DFT results

CdEuH₆Ru (F4̄3m) by r²SCAN shifted to the HSE06 gap => direct contribution to the absorption coefficient at 589 nm 12 per μm, ideal solar cell efficiency for a 0.5 μm thick absorber with direct absorption only 27.3 %
CoSbSe (P2₁3) by r²SCAN shifted to the HSE06 gap => direct contribution to the absorption coefficient at 589 nm 50 per μm, ideal solar cell efficiency for a 0.5 μm thick absorber with direct absorption only 29.2 %